bcc-Mo Σ17(530)[001] STGB (solute: Sc), substituting for Mo, 1.15 solute atoms per nm² / LAK + Landauer transport (remark: the same calculation in r2SCAN missed its lab check on pure metals' clean boundaries; may not be converged) / Δγ<sub>GB</sub> (specific resistance change from the clean GB): 0.051 fΩ m² / resistance–area product (RA): 0.987 fΩ m² / average electron reflection coefficient: 53.3 % / Landauer conductance divided by cross-sectional area: 0.5395 ×10¹⁵ S/m²
hydroxylated monoclinic HfO<sub>2</sub>(-111) surface bearing 2.3 terminal OH and 2.3 bridging OH per nm², reaction O-H* + NbCl5 → O-NbCl4* + HCl (first ligand exchange), 1.31 nm² cell / HSE06-D3(BJ)//r²SCAN+rVV10 (remark: not checked against measurements; other bonds change too) / reaction energy from isolated reactants to adsorbed products (before desorption): -2.56 eV
near-interface oxygen vacancy in a-Y<sub>2</sub>O<sub>3</sub>/a-SiO<sub>2</sub>, 1.3 Å into the amorphous SiO2 from interface 1, at a site bonded to 2 Si + 1 Y / r²SCAN (remark: one site in one model; includes a wider rearrangement of the stack; not converged with the cell's size; the same calculation in HSE06 missed its lab check) / ε(+2/0) − E<sub>VBM</sub>, a-Y<sub>2</sub>O<sub>3</sub>: 1.49 eV
Ir(111), with a quarter layer of O in fcc hollows (2×2), band of the bend of CH bonded to two C, Ir and Pt (mixed with the bend of CH bonded to two C and Pt; C-C stretch of CH bonded to two C and Pt; the 2nd highest in wavenumber of 4 such; one mode per cell) at the reacting site after the step Pt(MeCp)Me3 → C9H15Pt* + H* (Pt(MeCp)Me3 dissociates at a C-H bond of the ring's methyl), 1.0 nm² cell / r²SCAN+rVV10 (remark: such values missed their lab check in r2SCAN+rVV10; the product may have lower forms) / vibrational frequency in the harmonic approximation: 1013 cm-1
hydroxylated β-Ga2O3(010), with 5.8 terminal OH and 5.8 bridging OH per nm², reaction O-H* + SiH3(NiPr2) → O-SiH3* + HNiPr2 (first ligand exchange), 1.37 nm² cell / transition-state theory on rev-vdW-DF2//r²SCAN+rVV10 (remark: r2SCAN+rVV10 missed its lab check on barriers; other bonds change too) / log10 of the rate constant (s⁻¹) for reaction from the adsorbed state at 100 °C: 6.4 / log10 of the rate constant (s⁻¹) for reaction from the adsorbed state at 200 °C: 7.5 / log10 of the rate constant (s⁻¹) for reaction from the adsorbed state at 300 °C: 8.1 / log10 of the rate constant (s⁻¹) for reaction from the adsorbed state at 400 °C: 8.6
clean ZrN(100) surface, 0.84 nm² cell / r²SCAN+rVV10 / work function: 2.29 eV
distorted-rutile NbO<sub>2</sub> (I4<sub>1</sub>/a, No. 88), substitutional P impurity at the O site (P<sub>O</sub>), on the 16f site with 3 Nb neighbours at a mean 2.04 Å / DD-RSH-CAM (remark: a lower state may be missing; this method missed its lab check) / max. stable charge state q: 1 e / lowest stable charge state: -1 e
zincblende SiC, substitutional Cr impurity at the Si site (Cr<sub>Si</sub>), 3C polytype, charge +1, spin 1/2, about D2d symmetry, nucleus: Si with 4 C at 1.88 to 1.89 Å, 4.36 Å from the atom with the most spin, mean of 4 alike / DD-PBE0 on HSE06 geometries / net unpaired spin inside the atomic Voronoi polyhedron: 0.000 electrons
TiO<sub>2</sub> (I4<sub>1</sub>/amd, No. 141), anatase structure, in shear on (010) along [100], other stresses relaxed / r²SCAN / elastic strain energy per atom at a shear strain of 1.4%: 0.5 meV per atom / elastic strain energy per atom at a shear strain of 3.5%: 2.9 meV per atom / elastic strain energy per atom at a shear strain of 7%: 11.4 meV per atom / elastic strain energy per atom at a shear strain of 10.5%: 25.7 meV per atom / elastic strain energy per atom at a shear strain of 14%: 45.8 meV per atom
the aqueous equilibrium [Ca(C4H5O6)(H2O)7]⁺ ⇌ [Ca(C4H4O6)(H2O)5] + 2 H2O + H⁺, ligand, in any protonation state: L-tartrate / ωB97M-V/SMD//B3LYP-D4 with 12 explicit outer waters (remark: this method missed its lab check; the method's mean absolute error on like measurements is 1.6 log units) / −log K<sub>a</sub> at 25 °C: -0.7 / standard Gibbs free energy change for the reaction at 25 °C: -4.1 kJ mol⁻¹
diffusion of the O interstitial or interstitialcy along the Σ17 (410)[001] symmetric tilt grain boundary in rock-salt TiN / RPBE (remark: not checked against measurements) / defect formation energy at the boundary minus that of the same defect in bulk TiN: -5.63 eV
hydroxyl-covered (0001) face of alpha-Al<sub>2</sub>O<sub>3</sub> with 15.3 bridged OH groups/nm², band of the Mo-F stretch of F bonded to Mo (mixed with the Al-O stretch of OH bonded to two Al; the lower in wavenumber of 2 such; one mode per cell) at the reacting site before the step O-H* + O-MoF5* → (O)2MoF4* + HF (earlier: MoF6 binds at O-H and loses F as HF), 1.4 nm² cell / r²SCAN+rVV10 (remark: not checked against measurements; less sure, as it couples to atoms that were held) / infrared band strength per cell for out-of-plane polarisation: 8.4 km/mol
CuAl<sub>2</sub> (I4/mcm, No. 140), random distribution of Ru on the Cu sublattice, 11.9 per 100 lattice sites, or 36% of the Cu sites / PBEsol / N(E<sub>F</sub>): 0.43 states/(eV atom)
zincblende GaAs, substitutional Sn impurity at the As site (Sn<sub>As</sub>), charge 0, spin 1/2, about C1 symmetry, nucleus: As with 4 Ga at 2.45 to 2.47 Å, 3.99 Å from the atom with the most spin / PBEsol on HSE06 geometries (remark: probably depends on the cell's size; sensitive to the k-mesh; the isotropic part lacks core polarization; in a test radical the isotropic part was over 25% off the all-electron value) / isotropic hyperfine coupling to arsenic-75: 10.7 MHz / axial component T of the As-75 hyperfine tensor (A∥ = a<sub>iso</sub> + 2T): 14.8 MHz
aqueous [Ce(C7H4O3)(H2O)6]⁺, square antiprismatic, doublet, ligand bound by 1 carboxyl O and 1 phenolic O; ligand, in any protonation state: salicylate / ωB97M-V/SMD//B3LYP-D4 with no outer waters / highest occupied orbital eigenvalue ε<sub>H</sub>: -8.029 eV / ε<sub>LUMO</sub> (orbital may be diffuse): 0.292 eV / solvation energy from a continuum solvent model: -567.2 kJ mol⁻¹ / dipole moment about the center of mass: 32.25 D
Mo_i in amorphous GeSe, charge +5, Fermi level at mid-gap, mean over cells' lowest sites / HSE06 on r²SCAN geometries (remark: not checked against measurements; a learned potential made the glass) / E<sub>sol</sub> (ref. free Mo atom): -2.65 eV
Si(100)-(2×1):H (one H per dimer atom), reaction Si-H* + PCl3 → Si-PCl2* + HCl (ligand exchange on a hydrogen-ended surface), 1.18 nm² cell / r²SCAN+rVV10 / ZPE contribution to E<sub>a</sub> (from the adsorbed state): -0.08 eV / ZPE contribution to the barrier height measured from the separated reactants: -0.06 eV / ΔZPE_ads (pre-reaction state): 0.01 eV / vibrational zero-point energy of the separated products relative to the separated reactants: -0.03 eV
low-density amorphous SiO<sub>2</sub>, reaction Si-O + H2 → Si-H + H-O of one molecule with one Si-O bond, at the bond with the lowest transition state found / r²SCAN on r²SCAN+rVV10 geometries (remark: barely checked against measurements; the glass is a bond-switching model; probably about 0.2 eV too low, to judge by coupled cluster on molecules) / E<sub>act</sub> with respect to the molecule's most favorable state next to the bond: 2.09 eV
(111)-oriented CoSi<sub>2</sub> with a bare surface ending in the atomic planes Si, Co, Si, C atom (bonded to 2 H and 2 C; one of 2 alike) of intact adsorbed BuSH, coverage 0.91 per nm² / RPBE ΔSCF on r²SCAN+rVV10 geometries (remark: not checked against measurements; the hole is probably overscreened in this small cell) / core-level C 1s binding-energy shift (relative to C bonded to 2 H and 2 C in gaseous BuSH, the lower in binding energy of 2 such, after adding the adsorbate-free surface's work function): -0.73 eV
amorphous In-Ga-Zn oxide (In:Ga:Zn = 3:1:1), Ga atom (bonded to 4 O at 1.80 to 1.85 Å), defect-free, quenched sample 5 / r²SCAN with semicore states (remark: such values missed their lab check; a learned potential made the glass) / ⁷¹Ga quadrupole coupling C_Q (eQV_zz/h): -18.4 MHz
indium zinc oxide (amorphous, 1 In per 1 Zn), O atom (bonded to 1 In and 3 Zn; 3.78 Å from the defect) at an O vacancy (charge 0; the missing O was bonded to 1 In and 3 Zn; nearest metals In at 1.9 Å, Zn at 2.0 Å, Zn at 2.3 Å, Zn at 2.4 Å and In at 2.9 Å) / r²SCAN (remark: such values missed their lab check; a learned potential made the glass; it may ionize in a larger cell) / ¹⁷O quadrupolar coupling constant C_Q: 1.89 MHz / asymmetry parameter of the nuclear quadrupole interaction: 0.32
amorphous SiO<sub>2</sub> network averaging 1/6 OH group per Si atom (model stoichiometry Si<sub>36</sub>O<sub>75</sub>H<sub>6</sub>), reaction Si-OH + CH3OH → Si-OCH3 + H2O of one molecule with one Si-OH bond, at one 1.61 Å bond picked for a low transition state, with the attacked Si bonded to 4 O, and the leaving O to 1 H and 1 Si at an angle of 121° to the bond / PBE0-D3(BJ) on r²SCAN+rVV10 geometries (remark: the glass is a bond-switching model) / computed gamma-point energy gap of the simulation cell before exposure to the molecule: 8.32 eV / computed Γ-point electronic gap of the cell in the initial state (molecule in place, not yet reacted): 6.78 eV / computed cell bandgap at the Γ point after the reaction: 7.56 eV
zincblende GaP, substitutional Sn impurity at the P site (Sn<sub>P</sub>), net spin 1 μB at charge 0 and 0 μB at charge -1 / r²SCAN (remark: such energies were too low in their lab check) / vertical emission energy for recombination of a conduction band electron with the defect in charge state 0: 1.28 eV / vertical defect-to-conduction-band transition energy, initial charge -1: 1.61 eV / vertical emission energy for radiative capture of a hole by the defect in charge state -1: 0.23 eV / vertical excitation energy from the VBM to the defect level, initial charge state 0: 0.57 eV
ordered AlSb<sub>0.5</sub>As<sub>0.5</sub> (P-4m2, No. 115), substitutional Sr impurity at the Al site (Sr<sub>Al</sub>), an ordered alloy, in the growth that favours it most, with chemical potentials relative to the elements of -2.3 eV for Sr and -0.42 eV for Al / r²SCAN+rVV10 with HSE06 band edges (remark: not converged with the cell's size; not checked against measurements) / ΔE<sub>f</sub>(q = +1) with the Fermi energy at the VBM: 2.51 eV / ΔE<sub>f</sub>(q = 0) with the Fermi energy at the VBM: 2.68 eV / ΔE<sub>f</sub>(q = -1) with the Fermi energy at the VBM: 3.19 eV / defect formation energy at mid-gap: 2.53 eV
indium zinc oxide (amorphous, 1 In per 5 Zn), O atom (bonded to 4 Zn; 2.65 Å from the defect) at an O vacancy holding two H (charge 0; as two H on metals; the missing O was bonded to 4 Zn; nearest metals Zn at 1.9 Å, Zn at 1.9 Å, Zn at 2.3 Å, Zn at 2.4 Å and Zn at 3.1 Å) / LAK on r²SCAN geometries (remark: such values missed their lab check; a learned potential made the glass) / ¹⁷O quadrupolar coupling constant C_Q: 2.02 MHz
aqueous hydrolysis of the silicon model compound SiF<sub>3</sub>-Si(OH)<sub>3</sub> at the Si-Si bond, 3 further explicit waters, in pure water, associative path / PBE0-D3(BJ)/SMD//B3LYP-D4 (remark: this method missed its lab check) / overall free-energy barrier ΔG‡ (25 °C, largest climb from the reactants or any earlier minimum): 93.2 kJ mol⁻¹ / log10(k<sub>Eyring</sub>/s⁻¹) per bond at 25 °C in pure water: -3.5
As in place of one Ti atom 0.4 Å below the Si/Ti-terminated TiSi(210) surface, axes b < c < a / BEEF-vdW on rescaled rev-vdW-DF2 geometries (remark: the same calculation in rev-vdW-DF2 missed its lab check on pure metals) / E<sub>form</sub>(As_Ti) with respect to AsH<sub>3</sub>(g) − 3/2 H<sub>2</sub>(g) and solid Ti: 1.26 eV / E<sub>seg</sub> (vs. equivalent site 5.1 Å deep, negative when this site is preferred): -2.00 eV
ferroelectric Pca2_1 Hf<sub>0.5</sub>Zr<sub>0.5</sub>O<sub>2</sub>(001) film sandwiched between Mo(110) electrodes under short-circuit conditions, 8 cation planes thick, ordered alloy, bcc Mo strained to fit the film, abrupt single-domain model, polarization counted from cubic fluorite, with 1/2 F added for each outermost cation at its top interface / RPBE on r²SCAN+rVV10 geometries (remark: not checked against measurements; such voltages were far off in lab checks, mostly with the wrong sign) / top-minus-bottom electron barrier asymmetry at D = 0, expressed as a voltage: 0.02 V
indium gallium oxide (amorphous, 2 In per 1 Ga), O atom (neighbours Ga at 1.93 Å (which has 5 O), In at 2.11 Å (6 O), In at 2.18 Å (5 O); 1.87 Å from the defect) at an O vacancy (charge +2; the missing O was bonded to 3 In and 1 Ga; nearest metals Ga at 2.1 Å, In at 2.2 Å, In at 2.6 Å, In at 2.6 Å and Ga at 3.3 Å), 1 eV broadening, energy scale calibrated to ZnO's measured peak / LAK with a full core hole on r²SCAN geometries (remark: not checked against measurements; a learned potential made the glass) / maximum cross-section σ<sub>max</sub> of the 1st of 3 O K-edge absorption peaks: 1.04 Mb / oxygen K-edge photoabsorption cross section at peak 2 of 3: 0.68 Mb / O K-edge NEXAFS cross section at the 3rd of 3 maxima: 0.42 Mb
amorphous In-Ga-Zn oxide (In:Ga:Zn = 1:3:6), Zn atom (bonded to 4 O; 3.61 Å from the defect) at an O vacancy (charge 0; the missing O was bonded to 1 Ga and 2 Zn; nearest metals Zn at 1.3 Å, Ga at 1.6 Å, Ga at 2.8 Å, Zn at 2.9 Å and Zn at 3.4 Å) / HSE06 on r²SCAN geometries (remark: such values missed their lab check; a learned potential made the glass) / ⁶⁷Zn NQCC (C_Q): -14.1 MHz
rutile SnO<sub>2</sub>, Zn–vacancy defect pair (Zn<sub>Sn</sub>–V<sub>O</sub>), in its lowest form at each charge / HSE06 (remark: the supercell may bias an open shell's anisotropy; a charge isn't stable at this strain; not checked against measurements) / (+2/+1) charge transition level above the VBM at -2% biaxial strain in the (001) plane: 0.661 eV
Al(N(CH3)2)3* + RuF5* → Al(N(CH3)2)3F* + RuF4* on the Al/Ru-terminated RuAl(110) surface / harmonic transition-state theory on optB88-vdW//rev-vdW-DF2 (remark: the same calculation in rev-vdW-DF2 missed its lab check on barriers; the barrier may be far too high, as the top wasn't joined to the reactant; no saddle, as the path falls straight to the products; further bonds break past the saddle) / log10 of the forward rate coefficient in s⁻¹ per surface site at 200 °C, for unit coverages of the reactants: 10.0 / log10 of the forward rate coefficient in s⁻¹ per surface site at 300 °C, for unit coverages of the reactants: 10.6 / log10 of the forward rate coefficient in s⁻¹ per surface site at 400 °C, for unit coverages of the reactants: 11.0 / 300 °C reverse rate constant per site at unit coverages, log10(k/s⁻¹): -1.6